| crystal | space group | system | method | remark | result |
|---|---|---|---|---|---|
| monoclinic Hf3Zr4TiN8 | #8 | neutral vacancy on the nitrogen sublattice (VN) (site 8 of 8), relative to the pure elements, supercell of 48 atoms | BEEF-vdW | doubtful: it includes the strain energy of another functional's geometry | defect formation energy 3.15 eV |
| Ag4Cu3 | I4/mmm | (001) surface, 12.6 Å film | PBEsol | - | density of states within about 0.2 eV of the Fermi level 0.278 states/eV per atom |